crystal; system; functional; remark; result
aqueous cleavage of the Si-H bond of Si(CH3)3-H (a cluster model of hydrogen-rich SiC or SiCO) by F⁻; 3 further explicit waters, etchant at 1 mol/L, associative path; LC-ωPBE-D3(BJ)/SMD//B3LYP-D4; "this method missed its lab check; the change with temperature is unreliable"; log10 of the Eyring rate per bond in s⁻¹ (80 °C, 1 mol/L of etchant) -5.7
the aqueous cleavage of the Si-O bond of Si(OH)3-OH by HF2⁻; 2 further explicit waters, etchant at 1 mol/L, associative path; LC-ωPBE-D3(BJ)/SMD//B3LYP-D4; "this method missed its lab check; the change with temperature is unreliable"; log10 of the Eyring rate per bond in s⁻¹ (80 °C, 1 mol/L of etchant) 4.2
Hf–O bond cleavage in Hf(OH)₃-OHf(OH)₃ (a cluster model of HfO₂) by OH⁻ in aqueous solution; 6 further explicit waters, etchant at 1 mol/L, hydrolysis; r2SCAN-D4/SMD//B3LYP-D4; "this method missed its lab check; the change with temperature is unreliable; the metal has fewer neighbors than in many solids, so may react far more easily than its film; the metal may hold too few waters; ωB97M-V's barriers on metals are below measured ones; forms with a further bridge, which can be much lower, were left out"; log10 of the Eyring rate per bond in s⁻¹ (80 °C, 1 mol/L of etchant) 5.9
In–N bond breaking in InF₂(H₂O)-NHIn(OH)₂(H₂O) (InN model cluster) by H₂O₂(aq) with its O–O bond retained; 3 further explicit waters, etchant at 1 mol/L, a path on which the metal first binds the new group; ωB97M-V/C-PCM//B3LYP-D4; "this method missed its lab check; the change with temperature is unreliable; the metal has fewer neighbors than in many solids, so may react far more easily than its film; the metal may hold too few waters; ωB97M-V's barriers on metals are below measured ones; forms with a further bridge, which can be much lower, were left out"; log10 of the Eyring rate per bond in s⁻¹ (80 °C, 1 mol/L of etchant) 2.3
the aqueous cleavage of the Ga-P bond of Ga(OH)2(H2O)-PH2 (a cluster model of GaP) by H3PO4; 4 further explicit waters, etchant at 1 mol/L, a path on which the metal first binds the new group; PBE0-D3(BJ)/SMD//B3LYP-D4; "this method missed its lab check; the change with temperature is unreliable; the metal has fewer neighbors than in many solids, so may react far more easily than its film; the metal may hold too few waters; ωB97M-V's barriers on metals are below measured ones"; "log10 of the Eyring rate per bond in s⁻¹ (80 °C, 1 mol/L of etchant) 3.6; log10 of the Eyring rate per bond in s⁻¹ (160 °C, 1 mol/L of etchant) 5.3"
breaking of the Ge–O bond of cluster Ge(GeH₃)(OH)₂–OGeH₃ (model of the native oxide on germanium) by HCl in water; 3 further explicit waters, etchant at 1 mol/L, its parts already together, associative path; LC-ωPBE-D3(BJ)/SMD//B3LYP-D4; "this method missed its lab check; the change with temperature is unreliable"; log10 of the Eyring rate per bond in s⁻¹ (80 °C, 1 mol/L of preassociated etchant) 8.4